Computed values

r²SCAN-D4//ωB97X-D3(BJ) gives the gas-phase dissociative electron attachment e⁻ + TeMe(NCO) → TeMe + NCO⁻ (remark: not checked against measurements) a minimum energy thermochemically required for the reaction at 0 K of -0.89 eV.
r²SCAN+rVV10//rev-vdW-DF2 gives C2H5* on Ru(10-11) (simulation cell of 0.93 nm² in the surface plane) a ΔEf per adsorbate at 1.1 nm^-2 vs. CH4(g) and H2(g), mean of 0.47 eV, a ΔEf per adsorbate at 2.2 nm^-2 vs. CH4(g) and H2(g), mean of 0.51 eV, a ΔEf per adsorbate at 3.2 nm^-2 vs. CH4(g) and H2(g), mean of 0.56 eV, a ΔEf per adsorbate at 4.3 nm^-2 vs. CH4(g) and H2(g), mean of 0.64 eV, a ΔEf per adsorbate at 5.4 nm^-2 vs. CH4(g) and H2(g), mean of 0.81 eV and a ΔEf per adsorbate at 6.5 nm^-2 vs. CH4(g) and H2(g), mean of 0.96 eV.
r2SCAN gives an O atom (bonded to 1 In and 2 Ga; 3.36 Å from the defect) at an O vacancy holding one H (charge -1; as H on metal; the missing O was bonded to 3 Ga; nearest metals Ga at 1.4 Å, In at 2.1 Å, Zn at 2.4 Å, Ga at 3.3 Å and Ga at 3.4 Å) in amorphous In-Ga-Zn oxide (In:Ga:Zn = 1:3:2) (remark: not checked against measurements; a learned potential made the glass; metals trap two of the electrons, and in HSE06 such forms are almost never as stable as charge +1; without the cell's charged background, about 0.2 eV higher per unit of positive charge; with the core hole its sign may differ) an initial-state contribution to the O 1s binding energy shift from the average over O atoms in the defect-free film of 0.14 eV and an O 1s binding energy shift in the initial-state approximation, relative to the same atom without the defect of -0.14 eV.
CCSD(T)//ωB97X-D3(BJ) gives the H⁻ + Se(NCO)⁺ ion-pair channel of gas-phase SeH(NCO) under electron impact (remark: not checked against measurements) a minimum energy thermochemically required for the reaction at 0 K of 11.37 eV.
transition-state theory on rev-vdW-DF2//r²SCAN+rVV10 gives the reaction N-H* + Ru(tmm)(CO)3 → N-Ru(CO)3(tmm·H)* (Ru(tmm)(CO)3 = tricarbonyl(trimethylenemethane)ruthenium) at a full inhibitor layer of acetic acid (bound by AcOH + NH2* → C2H3O2* + NH3; 4.3 per nm²), less one molecule per cell, on a-Si3N4 with 4.3 NH2/nm² and 4.3 NH/nm² (cell footprint 1.16 nm², gas pressure set to 10 Pa) (remark: not checked against measurements; from a constrained structure, not a true saddle; its edge-sharing tetrahedra may be unusually reactive; one patch of a glass that a learned potential made; the product can fall back, so it assumes a further step that takes 1 s; the slab has a lower form; the true top may be higher; with estimated vibrations) a log10 of the net rate per site in s⁻¹ at 150 °C, ignoring competing reactions of -21.3, a log10 of the net rate per site in s⁻¹ at 250 °C, ignoring competing reactions of -19.8 and a log10 of the net rate per site in s⁻¹ at 350 °C, ignoring competing reactions of -18.8.
transition-state theory on rev-vdW-DF2//r²SCAN+rVV10 gives the reaction Hf(NMe2)4 → C8H23HfN4* + H* (by C-H scission; Hf(NMe2)4 = tetrakis(dimethylamido)hafnium) at a full inhibitor layer of acetic acid (bound by AcOH → C2H3O2* + ½ H2; 6.7 per nm²) on bare Cu(111) (1.48 nm² cell, gas at 10 Pa) (remark: not checked against measurements; the inhibitors move aside, over an unknown barrier; with estimated vibrations) a kB T² d ln k/dT for the reaction from the adsorbed state at 250 °C of 1.35 eV, a log10 of the rate constant from the adsorbed state in s⁻¹ at 250 °C of -3.1, a log10 kr (reverse reaction, kr in s⁻¹) at 250 °C of 3.0 and a log10 of the reaction probability per surface collision at 250 °C of -18.8.
r²SCAN+rVV10 predicts that a surface Zn atom (bonded to H and 3 O; 1.6 Å below the adsorbate-free surface's top heavy atom) beside intact adsorbed SiH3(NiPr2) on bare a-InGaZnO4 surface (at a coverage of 0.86/nm²) (remark: one small patch, and a learned potential made the glass; partly dissociated, with a bond stretched by over 18%; at best metastable, as a reacted form is lower; a bond of the surface opens) has a length of the Zn–H bond of 1.62 Å, a d_min(Zn–O) of 1.92 Å and a Zn-O bond length (max) of 2.09 Å.
optB88-vdW//rev-vdW-DF2 gives decomposition of adsorbed CH3NC to adsorbed CH3N and adsorbed atomic carbon on the Mo(321) surface (remark: not checked against measurements) a ΔrE for separately adsorbed species of -0.63 eV.
HSE06-D3(BJ)//r²SCAN+rVV10 gives the reaction O-H* + HfCp2Cl2 → O-Hf(C5H5)Cl2* + CpH (HfCp2Cl2 = dichlorobis(cyclopentadienyl)hafnium) at a full inhibitor layer of butanethiol (bound by BuSH + OH* → C4H9S* + H2O; 3.3 per nm²) on amorphous HfO2 with 6.7 OH/nm² (lateral cell area: 1.19 nm²) (remark: not checked against measurements; a surface atom is drawn up, over an unknown barrier; from a constrained structure, not a true saddle; one patch of a glass that a learned potential made) a transition-state energy referenced to the reactants at infinite separation of 1.36 eV, an activation barrier from the adsorbed state of 2.27 eV and an ETS(inhibited) − ETS(uninhibited), each at its best site of 2.19 eV.
HSE06 gives a divacancy (V2) (V_{C}–V_{C}) in diamond (C) (charge +1, spin 1/2, about Cs symmetry, nucleus: C with 4 C at 1.54 to 1.57 Å, 2.44 Å from the atom with the most spin, mean of 2 alike) (remark: may be spin-contaminated) an A(¹³C) principal value (smallest in magnitude) of 17.7 MHz, a principal ¹³C hyperfine coupling constant of intermediate magnitude of 17.8 MHz, a largest-magnitude principal value of the ¹³C hyperfine tensor of 26.5 MHz and a part of the ¹³C hyperfine constant a_iso due to core-electron spin polarization of -2.63 MHz.
r2SCAN predicts that vacancy-compensated Sr-doped HfO2 (monoclinic, P21/c) with 6.25% Sr on cation sites and 3.12% vacancies on O sites (lattice-matched to the polar phase's (111) plane under +2% biaxial strain, own minimum-energy orientation, cation disorder from a single Hf30Sr2O62 SQS) (remark: not checked against measurements) has a mean static relative permittivity at constant strain of 18.9, a static κ normal to the film at fixed strain, with the long axis about 55° and the 2-fold axis about 55° off the film normal and the normal in the obtuse angle of 20.4, a direction-averaged optical permittivity of 4.54, a lowest principal low-frequency permittivity at constant strain, electronic plus ionic of 15.8, an intermediate principal static dielectric constant (strain-clamped) of 20.1 and a highest principal static relative permittivity at constant strain of 20.8.
transition-state theory on rev-vdW-DF2//r²SCAN+rVV10 (no better than guessing on published processes) predicts that the initial uptake of bis(cyclopentadienyl)ruthenium with no inhibitor on bare Ru(0001) versus β-Si3N4(0001) with 6.0 OH and 6.0 NH per nm² (precursor at 10 Pa) (remark: this method missed its lab check on sticking probabilities; first steps on ideal surfaces, not a film's selectivity; the slab has a lower form; this approach missed its lab check on selectivity; uptake on Ru(0001) may be too high) has an orders of magnitude in uptake-rate ratio, Ru(0001) over hydroxylated Si3N4, at 150 °C of 22.5, an orders of magnitude in uptake-rate ratio, Ru(0001) over hydroxylated Si3N4, at 250 °C of 18.0 and an orders of magnitude in uptake-rate ratio, Ru(0001) over hydroxylated Si3N4, at 350 °C of 14.9.
r²SCAN on HSE06 geometries predicts that a vacancy of O in alpha-quartz SiO2 (P3221) (charge -1, spin 1/2, about C1 symmetry, nucleus: O with 2 Si at 1.60 to 1.62 Å, 3.74 Å from the atom with the most spin) (remark: a lower, rearranged state exists; in a test radical the isotropic part was over 25% off the all-electron value) has a ¹⁷O isotropic hyperfine coupling constant of -10.6 MHz and a ¹⁷O anisotropic hfi parameter (A∥ − a)/2 of -0.88 MHz.
PBE0-D3(BJ)/SMD//B3LYP-D4 predicts that the Ge(GeH3)3-GeH3 + CH3COOOH reaction (aqueous Ge-Ge oxidation, cluster model of Ge) (3 additional explicit water molecules, 1 M etchant, single-step oxidation) (remark: this method missed its lab check; B3LYP-D4 and ωB97M-V disagree, so the saddle may be misplaced; ωB97M-V's barriers for Ge and SiGe are far above those from measured etch rates) has a ΔG‡ at 25 °C (maximum rise in G from the reactants or any prior minimum) of 130.0 kJ mol⁻¹ and a log10(k_Eyring/s⁻¹) per bond at 25 °C with 1 mol/L etchant of -10.0.
r2SCAN gives Cl substituting for Ru at the Σ5 (310)[001] symmetric tilt grain boundary in RuAl with the CsCl structure (solute replacing Ru at 2.9 Å from the GB plane, coverage of 1 atom per 0.84 nm²) (remark: not checked against measurements) an E_seg relative to a substitutional site in bulk RuAl (negative if bound) of -0.13 eV.
HISS predicts that N on O's site in amorphous In-Zn oxide (In:Zn = 1:5) (at an O site originally bonded to Zn at 1.96 Å, Zn at 1.99 Å, Zn at 2.01 Å, Zn at 2.09 Å) (remark: a learned potential made the glass; not checked against measurements, and a related check on crystals missed; one site in one model) has a (+/-) thermodynamic transition level below the conduction band edge of 0.90 eV and a (+/-) thermodynamic transition level above the valence band edge of 2.13 eV.
RPBE ΔSCF on r²SCAN+rVV10 geometries gives a surface Al atom (bonded to 6 Ni and 2 Al, and to Cl of the adsorbate; 0.2 Å above the adsorbate-free surface's top heavy atom; one of 4 alike) beside intact adsorbed WCl5 on clean NiAl(110) surface (at a coverage of 1.08/nm²) (remark: its lab check passed, but had no case like this; its calibration, in a metal, may not carry over) an Al 2p3/2 BE (vs. EF, one-point calibration to experiment) of 72.64 eV.
scalar-relativistic Hartree-Fock predicts that a single gas-phase pair of neutral K and Mn atoms (lowest-energy state found, with respect to the isolated atoms) (remark: not checked against measurements) has an interaction potential at an internuclear distance of 1.1 Å of 56.58 eV, an interaction potential at an internuclear distance of 1.2 Å of 40.58 eV, an interaction potential at an internuclear distance of 1.3 Å of 29.31 eV, an interaction potential at an internuclear distance of 1.4 Å of 21.61 eV, an interaction potential at an internuclear distance of 1.5 Å of 16.26 eV and an interaction potential at an internuclear distance of 1.6 Å of 12.52 eV.
r2SCAN predicts that single hydrogen atom at an oxygen vacancy site in amorphous In-Ga-Zn oxide, cation ratio In:Ga:Zn = 2:1:2 (H attached to In at a distance of 1.74 Å, q = -1, no O closer to H than the one at 2.67 Å) (remark: a learned potential made the glass; this method's wavenumbers just missed their lab check) has a highest H vibrational frequency in the harmonic approximation of 1743 cm-1 and a Bader charge on H of -0.43 e.
a mean-field microkinetic model on r²SCAN+rVV10//rev-vdW-DF2 (worse than guessing on published processes) gives iridium thermal ALD on Ir(111), precursor IrCl3, second reactant HI, third reactant H2 (doses: 10 Pa for 2 s then 100 Pa for 10 s then 100 Pa for 10 s, with 5 s purges) (remark: this model missed its lab check; unlimited, CVD-like growth from an endless supply of gas) a net growth per cycle (GPC) of Ir at 300 °C of 4.3 atoms/nm² and a net growth per cycle (GPC) of Ir at 400 °C of 93 atoms/nm².
r²SCAN+rVV10 predicts that Y-substituted wurtzite Al0.75Sc0.25N (8.33% cation-site substitution) (fully relaxed, single Al32Sc12Y4N48 SQS) has an Al effective coordination number of 4.0, a mean bond length around Al of 1.910 Å, an Y effective coordination number of 4.1, a mean bond length around Y of 2.205 Å, a Sc effective coordination number of 4.0 and a mean bond length around Sc of 2.086 Å.
PBEsol on rescaled r²SCAN geometries gives the substitutional Ti-Ti pair on Al sites in CuAl2 (I4/mcm, no. 140) (structure: θ phase, supercell size: 96 sites) (remark: not checked against measurements; may not be converged with the k-mesh; only an order of magnitude, with no vibrational entropy) a log10 of the equilibrium association constant K = [XY]/([X][Y]) in dilute solution at 100 °C (pair and free-solute concentrations per host atom) of 2.2 and a log10 of the equilibrium association constant K = [XY]/([X][Y]) in dilute solution at 400 °C (pair and free-solute concentrations per host atom) of 1.5.
ωB97M(2)//PBE0-D3(BJ) predicts that the gas-phase reaction Pd(dmamp)2 → Pd(dmamp) + dmamp (dmamp: 1-dimethylamino-2-methyl-2-propoxo) (remark: not checked against measurements; far from the other functionals) has a bond dissociation enthalpy (BDE) at 298 K of 440.6 kJ mol⁻¹.
ωB97X-D3(BJ) gives gaseous SiMe3(NEt2)⁺ (doublet, cation of: (diethylamino)trimethylsilane) an integrated Hirshfeld spin density on the diethylamido ligand of 0.92.
LAK on r²SCAN geometries predicts that an O atom (bonded to 3 In; 3.19 Å from the defect) at an O vacancy (charge 0; the missing O was bonded to 2 In and 1 Zn; nearest metals In at 1.7 Å, In at 1.9 Å, Zn at 2.1 Å, In at 3.4 Å and In at 3.5 Å) in amorphous indium gallium zinc oxide with an atomic ratio of In:Ga:Zn = 10:1:1 (remark: such values missed their lab check; a learned potential made the glass; it may ionize in a larger cell) has a ¹⁷O quadrupolar coupling constant C_Q of -3.49 MHz.
binary-encounter-Bethe (BEB) theory on Hartree-Fock orbitals with an ωB97M-V threshold predicts that gaseous MoCp(NO) (name: (cyclopentadienyl)(nitrosyl)molybdenum) (remark: not checked against measurements; its ionization threshold is unsure; Hartree-Fock's electronic state may differ from DFT's; a ground state's spin is unsure; spin-contaminated) has a total electron-impact ionization cross section at 50 eV of 16.9 Å², a total electron-impact ionization cross section at 70 eV of 18.0 Å², a total electron-impact ionization cross section at 100 eV of 17.8 Å², a total electron-impact ionization cross section at 200 eV of 14.5 Å², a total electron-impact ionization cross section at 500 eV of 8.66 Å² and a total electron-impact ionization cross section at 1000 eV of 5.29 Å².
PBE0-D3(BJ)//ωB97X-D3(BJ) gives the gas-phase dissociation CoCp(CO) → Co(CO) + Cp (remark: not checked against measurements) a ΔE_diss(0 K) of 3.84 eV.
PBE0-D3(BJ)//ωB97X-D3(BJ) gives the gas-phase ion-pair formation e⁻ + WCl5(NEtMe) → WCl4(NEtMe)⁺ + Cl⁻ + e⁻ (remark: not checked against measurements) a minimum energy thermochemically required for the reaction at 0 K of 6.35 eV.
r²SCAN on HSE06 geometries gives the germanium–nitrogen complex (Ge_{Si}–N_{Si}) in Si-I (charge state 0, total spin 1/2, approximate point group C3v) (remark: sensitive to the k-mesh) an integrated spin density summed over all Ge sites of 0.48 electrons, an integrated spin density summed over all N sites of 0.07 electrons and an integrated spin density summed over all Si sites of 0.44 electrons.
RPBE predicts that B at the Σ7 symmetric tilt grain boundary of bcc W with boundary plane (321) and tilt axis [-111] (solute concentration at the boundary of 1 atom/0.94 nm²) (remark: the same calculation in r2SCAN missed its lab check) has a ΔE_seg for the lowest-energy segregation site, bulk W interstitial reference (negative = attractive) of -3.22 eV.
DD-RSH-CAM gives hydrogen in an interstitial position (H_{i}) in 3C-SiC (remark: this method missed its lab check) a (+/-) thermodynamic transition level above the valence band edge of 1.88 eV and a (+/-) thermodynamic transition level below the conduction band edge of 0.56 eV.
HSE06//r²SCAN+rVV10 predicts that the reaction H(surface) + HCl(g) → Cl(surface) + H2(g) on Si0.5Ge0.5(100)-(2×1), one H per dimer atom, with 6.5 H per nm² then replaced by Cl (lateral cell area of 1.23 nm²) (remark: r2SCAN+rVV10 missed its lab check on metals; one random arrangement of the alloy) has an integral reaction energy at this coverage, averaged from zero coverage of -0.50 eV and a ΔEr averaged over the coverage interval starting at 4.9 nm⁻² and ending at this coverage of -0.33 eV.